Calculated properties

r2SCAN on r2SCAN+rVV10 geometries gives a surface Al atom (bonded to 6 O; 0.7 Å below the adsorbate-free surface's top heavy atom) beside reacted SiMeCl3 (split into CH3Cl2Si (on Al and O) and Cl (on Al)) on clean (0001)-oriented α-Al2O3 surface (coverage 0.73 per nm²) (remark: other products may be lower) a Bader effective charge of aluminum in the ground state of 2.49 e and a q_Bader(Al) with the core hole (hole charge included) of 2.92 e.

DFT-r2SCAN gives C on N's site next to a vacancy of N in wurtzite AlN (P63mc) (charge +2) a net atomic charge from Bader analysis for one Al atom 1.4 Å from the center of the defect of 2.23 e, a net atomic charge from Bader analysis for one Al atom 2.1 Å from the center of the defect of 2.38 e, a net atomic charge from Bader analysis for one N atom 2.7 Å from the center of the defect of -2.40 e, an average partial charge from Bader analysis of 2 aluminum atoms 2.7 Å away from the defect center of 2.31 e, an average partial charge from Bader analysis of 2 aluminum atoms 3.0 Å away from the defect center of 2.37 e and an average partial charge from Bader analysis of 2 nitrogen atoms 3.5 Å away from the defect center of -2.39 e.